FeCo2P6 (#14) by r2SCAN => magnetic moment per atom 0.0 μ_B/atom
RbBa2Nb3O10 (#38) by r2SCAN => magnetic moment per atom 0.0 μ_B/atom
K3P7S19 (#1) by r2SCAN => magnetic moment per atom 0.0 μ_B/atom
LiUTaO6 (#149) by r2SCAN => magnetic moment per atom 0.0 μ_B/atom
BiGaO3 (Pcca) by HSE06 => magnetic moment per atom 0.0 μ_B/atom
GdMg8 (#164) by PBE => magnetic moment per atom 0.0 μ_B/atom
SrGeBr4 (#10) by r²SCAN+rVV10 => magnetic moment per atom 0.0 μ_B/atom
orthorhombic zinc tantalate by r2SCAN => magnetic moment per atom 0.0 μ_B/atom
Mg3FeO4 (#12) by r²SCAN+U => magnetic moment per atom 0.0 μ_B/atom
caesium hexafluoronickelate(IV) (#225) by PBE => magnetic moment per atom 0.0 μ_B/atom
Th(BH4)4 (#97) by r²SCAN+rVV10 => magnetic moment per atom 0.0 μ_B/atom
Na3BaBiO5 (#12) by r²SCAN+rVV10 => magnetic moment per atom 0.0 μ_B/atom
Li5Cu9S9 (#160) by PBEsol => magnetic moment per atom 0.0 μ_B/atom
LaPBr (#12) by r²SCAN+rVV10 => magnetic moment per atom 0.0 μ_B/atom
K3Sc2V2F13 (I4/mmm) by r²SCAN+U => magnetic moment per atom 0.0 μ_B/atom
europium disilicide (#164) by r2SCAN => magnetic moment per atom 0.0 μ_B/atom
KBe2(BO3)F2 (R-3c) by r2SCAN => magnetic moment per atom 0.0 μ_B/atom
Ba2Cu4Th3S10 (#42) by r2SCAN => magnetic moment per atom 0.0 μ_B/atom
B-holmia by PBEsol (remark: 4f moments left out) => magnetic moment per atom 0.0 μ_B/atom
Gd3PbN (#221) by r2SCAN => magnetic moment per atom 0.0 μ_B/atom
NaFeWO5 (#19) by r²SCAN+rVV10 => magnetic moment per atom 0.0 μ_B/atom
ScWO4 (#8) by r²SCAN+U (remark: the magnetic order is undecided) => magnetic moment per atom 0.2 μ_B/atom
NaYMn2O6 (Pmc21) by r2SCAN => magnetic moment per atom 0.0 μ_B/atom
titanium(III) chloride (#221) by rev-vdW-DF2 (remark: the magnetic order is undecided) => magnetic moment per atom 0.2 μ_B/atom
LiYZnBi2 (P63/mmc) by r2SCAN => magnetic moment per atom 0.0 μ_B/atom
lithium hexahydroxyplatinate (#146) by r²SCAN+rVV10 => magnetic moment per atom 0.0 μ_B/atom
Th(SO4)(TeO3) (#14) by r2SCAN => magnetic moment per atom 0.0 μ_B/atom
Ca2AuSb (#63) by r²SCAN+rVV10 => magnetic moment per atom 0.0 μ_B/atom
Li2CO3 (Cm) by r²SCAN+rVV10 => magnetic moment per atom 0.0 μ_B/atom
Cs4CoSiO6 (#38) by r²SCAN+U => magnetic moment per atom 0.0 μ_B/atom
vanadium monocarbide (#194) by PBE => magnetic moment per atom 0.0 μ_B/atom
Cs2MgTeS (#46) by HSEsol => magnetic moment per atom 0.0 μ_B/atom